First-principles data

DFT (PBE) predicts that Na2LiAg2F5 (Imm2) (at 12 GPa) has a volume of 11.4 Å³/atom.